Simulation summary

Compound; Space group; Case; Method; Remark; Result
CaCsSbCl6; P312, trigonal; -; PET-OMat-S (machine-learned potential); -; E_form -1.86 eV atom⁻¹
Pt2Nb; Immm, orthorhombic; biaxial ε∥ = -1.6%, (001) plane; r2SCAN; -; calculated energy band gap 0.00 eV
Sn4AgAu; P2/m, monoclinic; -; optPBE-vdW; -; volume per atom 26.7 Å^3/atom
CdBaOPo; P63mc, hexagonal; -; vdW-DF2; -; lowest optical phonon frequency at Γ (imaginary shown as negative) 28.75 cm⁻¹
Rb3KH4; Cmmm; -; HSEsol; -; volume per atom 25.0 Å^3/atom
perovskite NiLiH3; -; -; r2SCAN+rVV10; -; E_form -0.29 eV atom⁻¹
ordered KLiSe0.5Te0.5; P4mm, tetragonal; uniaxial [110] strain of -1.2%; PET-OMat-S (machine-learned potential); without LO-TO splitting; top zone-centre optical mode 339 cm⁻¹
Ba2AgSbO6; I4/m; -; PBEsol; -; bulk modulus K 111 GPa